NaPb3 (Pm-3m) / r²SCAN / interband ε2 (3 eV) 4.9 / interband ε2 (5 eV) 4.8
C₁₂H₁₇Cl₂NO₄ (P1̄) / r2SCAN+rVV10 shifted to the HSE06 gap / refractive index at long wavelengths 1.75 / electronic permittivity 3.07 / refractive index at 589 nm 1.87 / birefringence at long wavelengths 0.415 / birefringence at 589 nm 0.596 / onset of direct absorption at 1 per μm 2.31 eV
Li2CeCmMo4O16 (P-4) / r2SCAN+U / electron density of states mass 1.5 m_e / effective density of conduction states at 300 K 4.8e+19 per cm³ / distance to the next conduction band of its spin 0.26 eV / distance to the conduction bottom of the other spin 0.13 eV / hole density of states mass 13 m_e / effective density of valence states at 300 K 1.2e+21 per cm³
Au₅Cs₆H (C2/m) / r²SCAN / nearest neighbours (Cs–H) 3.37 Å / nearest neighbours (Cs–Au) 3.57 Å
InZnGeAs₃ (Cm) / HSE06 / computed band gap 0.3 eV
Cu₃Nb (Pmmn) / r²SCAN / shear modulus 59.9 GPa / Young's modulus 162 GPa / Poisson ratio 0.35 / density 8.98 g/cm³ / hydrostatic bulk modulus 180 GPa / universal anisotropy index 1.5
TlSc₂ (P6₃/mmc) / r²SCAN / volume 23 Å³ per atom
C26H28CdN4O8 (P-1) / r2SCAN+rVV10 / elastic constant (C11) 23.3 GPa / elastic constant (C12) 13.6 GPa / elastic constant (C13) 13.7 GPa / elastic constant (C22) 35.1 GPa / elastic constant (C23) 14.4 GPa / elastic constant (C33) 62.7 GPa
VTiNaS₃ (Cmcm) / r²SCAN / nearest neighbours (V–S) 2.26 Å / nearest neighbours (Ti–S) 2.50 Å / nearest neighbours (Na–S) 2.88 Å
C₂₄H₂₄N₂O₂ (P1̄) / r2SCAN+rVV10 / mean electron effective mass 6.40 electron masses
InRu₃Sc₂ (Cmmm) / r²SCAN / shear modulus 69.4 GPa / Young's modulus 182 GPa / Poisson ratio 0.31 / density 8.62 g/cm³ / hydrostatic bulk modulus 162 GPa / universal anisotropy index 0.03
Cs2AgNbS4 (Fddd) / r2SCAN+rVV10 / electrons per atom (filled shells, Cs 5p) 6.0 / band centre from the valence band top (filled shells, Cs 5p) -8.07 eV / electrons per atom (filled shells, Ag 4d) 9.7 / band centre from the valence band top (filled shells, Ag 4d) -3.73 eV / electrons per atom (filled shells, Nb 4d) 3.9 / electrons per atom (filled shells, S 3p) 4.8